Calculated properties

r²SCAN+rVV10 with HSE06 band edges predicts that the InSe (0001) (P63/mmc)/Ag3AsSe3 (11-20) interface has a VBO (InSe − Ag3AsSe3) of -1.14 eV and a CBO (InSe − Ag3AsSe3) of -1.36 eV.
r²SCAN+rVV10 with HSE06 band edges gives C2/m AlNbO4(001) on Pnnm OsAs2(010) a VBO (AlNbO4 − OsAs2) of -2.53 eV and a CBO (AlNbO4 − OsAs2) of 1.33 eV.
r²SCAN+rVV10 with HSE06 band edges gives the ThO2 (111)/Ba3Nb2O8 (0001) interface a VBO (ThO2 − Ba3Nb2O8) of 0.561 eV and a CBO (ThO2 − Ba3Nb2O8) of 0.402 eV.
r²SCAN+rVV10 with HSE06 band edges predicts that P-3m1 SnSe2(0001) on C2/c ZrMo2O8(20-1) has a VBO (SnSe2 − ZrMo2O8) of 2.69 eV and a CBO (SnSe2 − ZrMo2O8) of -0.373 eV.
r²SCAN+rVV10 gives As2S3 (010) with a cubic CdS (110) overlayer, fit 2 an interface separation energy of 0.235 J m⁻², a shortest nearest-neighbor distance across the interface of 3.12 Å and a dipole potential step across the interface of 0.205 eV.
HSE06 hybrid DFT gives trigonal CuAl2SiBS7 [No. 144] a calculated band gap of 2.7 eV.
r²SCAN+rVV10 with HSE06 band edges predicts that P3221 SiO2(10-10) on Pmc21 InGaN2(010) [wurtzite (10-10)] has a VBO (SiO2 − InGaN2) of -2.70 eV and a CBO (SiO2 − InGaN2) of 3.57 eV.
r²SCAN+rVV10 gives SiGe (110) with a LiBr (110) overlayer, fit 2 an interface separation energy of 0.712 J m⁻², a shortest nearest-neighbor distance across the interface of 2.59 Å and a dipole potential step across the interface of -0.987 eV.
r2SCAN meta-GGA predicts that hexagonal Ti2Ta5V2Ge3C6 [No. 187] has a formation energy from the elements of -0.7 eV/atom.
DFT (PBEsol) gives Zr3Te [Amm2] a ρ of 7.14 g cm⁻³, an E_compound − E_competing phases of 199 meV per atom and a N(EF) of 1.02 per eV per atom.
r²SCAN+rVV10 gives AlN (11-20) with an AlP (110) overlayer an interface separation energy of 1.46 J m⁻², a shortest nearest-neighbor distance across the interface of 1.85 Å and a dipole potential step across the interface of 0.767 eV.
r²SCAN+rVV10 with HSE06 band edges predicts that Pnma NaMgF3(010) on Cmc21 SrBi2Ta2O9(100) has a VBO (NaMgF3 − SrBi2Ta2O9) of -2.03 eV and a CBO (NaMgF3 − SrBi2Ta2O9) of 3.84 eV.
r²SCAN+rVV10 with HSE06 band edges predicts that the TiO2 (100) (P42/mnm)/AuBr (001) interface has a VBO (TiO2 − AuBr) of -2.42 eV and a CBO (TiO2 − AuBr) of -1.55 eV.
r2SCAN meta-GGA gives TaSi2 on BeTe(110) an interface energy of 1.53 J m⁻².
r²SCAN+rVV10 with HSE06 band edges predicts that the Mo (111)/ML SnSe contact (remark: the sheet didn't stay whole; this method failed a lab check: a barrier's change between two contacts, against spectra) has an Ec − EF at the interface of 0.680 eV and an EF − Ev at the interface of 0.865 eV.
HSE06 with r²SCAN's spin-orbit shift gives PtSe2/PtTe2 bilayer a calculated energy gap of PtTe2 of 0.646 eV and a calculated energy gap of PtSe2 of 1.74 eV.
r2SCAN meta-GGA gives HoPtAl2 [Cmcm] a volume of 19 Å^3/atom.
r²SCAN+rVV10 gives P-3m1 La2O3(01-11) on Fm-3m ThO2(111), fit 2 an interface separation energy of 1.50 J m⁻², a shortest nearest-neighbor distance across the interface of 2.40 Å and a dipole potential step across the interface of -0.945 eV.
r²SCAN+rVV10 predicts that Pm-3m Sc3InN(100) on Fm-3m MgO(100) has a shortest nearest-neighbor distance across the interface of 2.32 Å and a dipole potential step across the interface of 1.84 eV.
r²SCAN+rVV10 gives Y6C2N [C2/m] a shear modulus of 32 GPa and a Young's modulus of 83 GPa.
r²SCAN+rVV10 gives PrN (100) with a TiSi2 (010) (Cmcm) overlayer a shortest nearest-neighbor distance across the interface of 1.96 Å and a dipole potential step across the interface of 0.942 eV.
r2SCAN meta-GGA predicts that hexagonal Ti2GaN [No. 194] has a net magnetization of 0.0 μB per atom.
r²SCAN+rVV10 predicts that Zr-terminated CaZrO3 (010) covered by Pt (001) has an equilibrium interfacial distance d0 of 2.07 Å.
r²SCAN+rVV10 predicts that Bi4Ge3O12 (100) with a BaSe (100) overlayer has an interface separation energy of 0.942 J m⁻², a shortest nearest-neighbor distance across the interface of 2.33 Å and a dipole potential step across the interface of -1.16 eV.
r2SCAN meta-GGA predicts that Fe6Al2H [Fm-3m] has a largest atom-resolved magnetic moment of 2.37 Bohr magnetons, a volume magnetization μ0M of 1.70 T, an absolute DOS spin polarization at EF of 1 % and an energy of the lowest non-ferromagnetic order relative to the ferromagnetic state of 135 meV per magnetic atom.
r2SCAN meta-GGA predicts that Ta2N3F [C2/m] has a net magnetization of 0.0 μB per atom.
r²SCAN+rVV10 gives Al2CO [Pna21] a bulk modulus B of 167 GPa.
r²SCAN+rVV10 with HSE06 band edges gives the BaZnF4 (010)/LaScO3 (001) interface a VBO (BaZnF4 − LaScO3) of -2.67 eV and a CBO (BaZnF4 − LaScO3) of -1.34 eV.
r²SCAN+rVV10 gives CaI2 (0001) with a Zn (0001) overlayer a shortest nearest-neighbor distance across the interface of 3.81 Å and a dipole potential step across the interface of 0.317 eV.
r²SCAN+rVV10 gives YScO3 (100) with a GaAs (110) overlayer, fit 2 an interface separation energy of 1.29 J m⁻², a shortest nearest-neighbor distance across the interface of 1.93 Å and a dipole potential step across the interface of 1.27 eV.
r2SCAN meta-GGA predicts that tetragonal TiRh4Al [No. 123] has a calculated band gap of 0.0 eV.
r²SCAN+rVV10 gives the Mg (0001)/ML MoTe2 contact an unrelaxed work of adhesion of 0.371 J m⁻², a monolayer–substrate separation of 3.11 Å, a WF of the contact of 3.94 eV and a VL shift on addition of the two-dimensional layer of 0.236 eV.